DFT results

* diamond cubic silicon, S_i defect, at the lowest point of the migration energy curve: hybrid DFT (HSE06) (remark: the same calculation in r2SCAN missed its lab check) relaxation volume in charge state 0 18.2 Å^3
* surface reaction MoO(acac)(ads) → Mo(acac)(ads) + O(ads) on Mo(321), acac: acetylacetonate: harmonic transition-state theory on r2SCAN+rVV10//rev-vdW-DF2 (remark: the same calculation in rev-vdW-DF2 missed its lab check on barriers; the barrier may be far too high, as the path may not begin at the reactant's lowest pose) base-10 logarithm of the forward reaction rate constant in s⁻¹ at 200 °C -0.2, base-10 logarithm of the forward reaction rate constant in s⁻¹ at 300 °C 2.0, base-10 logarithm of the forward reaction rate constant in s⁻¹ at 400 °C 3.6, log₁₀(k_−1/s⁻¹), reverse step, per site with θ = 1 for each reacting adsorbate, T = 300 °C 5.4
* IGZO in No. 10, V_In–Li_Zn, ordered cation arrangement, at the In site with 6 O nearest neighbours, mean distance 2.19 Å, net magnetization 3 μB in charge state +1 and 2 μB in charge state 0: HISS (remark: the same atoms are lower as another defect) configuration coordinate displacement ΔQ for the +1/0 transition 3.28 amu^½ Å, maximum displacement of any atom between the q = +1 and q = 0 geometries 0.20 angstrom
* bare (111) face of copper, reaction Si(nPr)(OMe)3 → C6H15O3Si* + H* (by C-H scission; Si(nPr)(OMe)3 = trimethoxy(propyl)silane), lateral cell area: 1.48 nm²: rev-vdW-DF2//r2SCAN+rVV10 (remark: r2SCAN+rVV10 missed its lab check on barriers) surface reaction barrier starting from the adsorbed state 1.44 eV, transition-state level, with the zero of energy at the separated reactants 0.55 eV
* •Si≡O_3 centre near the polar-face 4H-SiC/SiO2 interface, 4.6 Å into the amorphous SiO2 from interface 1, the Si face, (0001), of 4H-SiC against SiO2, total charge 0, reaction: Si• + NH3 → Si-NH2 + H: r2SCAN+rVV10 + transition-state theory with a kT/h prefactor (remark: one path at one site in one model; the bonds that change differ from those named; not checked against measurements) log10(k_reverse [s⁻¹]) at 125 °C, incl. ZPE 7.3, log10(k_reverse [s⁻¹]) at 400 °C, incl. ZPE 9.8
* P21/c HfO2 with 3.12% of the cations replaced by Ca, charge-balanced by O vacancies at 1.56% site concentration, on a (001) polar-phase template at +3% epitaxial strain, in its own energetically favored orientation, one Hf31CaO63 quasirandom configuration: DFT (LDA) (remark: not checked against measurements) calculated electronic band gap (counting any defect levels) 3.8 eV
* gaseous Ru(SiH2Cl)(tmm)Cl(CO)2, tmm: trimethylenemethane: ωB97X-D3(BJ) total dipole moment 5.44 D
* gas-phase reaction CH3CH2SH + cyclo[OSiH2OSiH2OSiH2] → CH3CH2SSiH2OSiH2OSiH2OH, second reactant: a molecular model of a siloxane ring of three Si; surface modeled: silica: transition-state theory with Eckart tunneling on ωB97M-V//ωB97X-D3(BJ) (remark: not checked against measurements) log₁₀ reaction probability per collision (100 °C, high-pressure limit) -24.3, log₁₀ reaction probability per collision (200 °C, high-pressure limit) -20.4, log₁₀ reaction probability per collision (300 °C, high-pressure limit) -17.8, log₁₀ reaction probability per collision (400 °C, high-pressure limit) -15.9
* gaseous RhCp(NCMe), name: (acetonitrile)(cyclopentadienyl)rhodium: r2SCAN-D4//ωB97X-D3(BJ) (remark: the singlet is spin-contaminated, so the true gap is probably about twice this) singlet–triplet electronic energy gap (ES − ET) 0.19 eV
* TiN(001)/a-HfO2/TiN(001) MIM structure with 5.2 added oxygen atoms per nm², Hf atom (bonded to 8 O at 2.07 to 2.42 Å; 3.3 Å into the amorphous HfO2 from the electrode's outer plane) in a stack: r2SCAN ΔSCF (remark: atoms' shifts narrowly missed their lab check; one small model of the interface; the stack has a lower, rebuilt form; the shift's zero is unsure by a few tenths of an eV; the frozen core made Hf's shifts 21% too large in test molecules) Hf 4f core-electron binding energy shift (ΔCEBE), zeroed at the mean for amorphous HfO2 lying 3 to 5.5 Å from the metal 0.61 eV
* H loss from adsorbed Mo(NH3)(PF3) to give Mo(NH2)(PF3)* and H* on β-Mo2N(001) with Mo/N termination: r2SCAN+rVV10//rev-vdW-DF2 (remark: the same calculation in rev-vdW-DF2 missed its lab check) forward barrier Ea,fwd, referenced to the adsorbed reactant 0.83 eV
* N on O's site in amorphous In-Ga-Zn oxide (In:Ga:Zn = 10:1:1), at an O site originally bonded to Ga at 1.84 Å, In at 2.04 Å, In at 2.14 Å: HISS (remark: a learned potential made the glass; not checked against measurements, and a related check on crystals missed; a single hole may be bound too weakly; one site in one model) (+/0) charge transition level below the CBM 1.13 eV, (0/-) charge transition level below the CBM 0.99 eV, (+/0) charge transition level above the VBM 1.78 eV, (0/-) charge transition level above the VBM 1.92 eV